According to DFT (r2SCAN), MnYGe (space group #62) has a vibrational free energy at 50 K of 28 meV per atom, a vibrational free energy at 100 K of 25 meV per atom, a vibrational free energy at 200 K of 5 meV per atom, a vibrational free energy at 298 K of -25 meV per atom, a vibrational free energy at 600 K of -162 meV per atom and a vibrational free energy at 1000 K of -403 meV per atom.

At the r2SCAN+rVV10 level, BiAgSrSe<sub>3</sub> (space group #11) shows a vibrational free energy at 50 K of 18 meV per atom, a vibrational free energy at 100 K of 10 meV per atom, a vibrational free energy at 200 K of -19 meV per atom, a vibrational free energy at 298 K of -60 meV per atom, a vibrational free energy at 600 K of -231 meV per atom and a vibrational free energy at 1000 K of -518 meV per atom.

According to r2SCAN+rVV10, CaSb<sub>2</sub>Te<sub>4</sub> (space group #166) has a vibrational free energy at 50 K of 17 meV per atom, a vibrational free energy at 100 K of 10 meV per atom, a vibrational free energy at 200 K of -20 meV per atom, a vibrational free energy at 298 K of -62 meV per atom, a vibrational free energy at 600 K of -235 meV per atom and a vibrational free energy at 1000 K of -524 meV per atom.

At the r2SCAN+U level, cubic caesium manganese fluoride (space group #221) shows a vibrational free energy at 50 K of 35 meV per atom, a vibrational free energy at 100 K of 32 meV per atom, a vibrational free energy at 200 K of 15 meV per atom, a vibrational free energy at 298 K of -12 meV per atom, a vibrational free energy at 600 K of -138 meV per atom and a vibrational free energy at 1000 K of -364 meV per atom.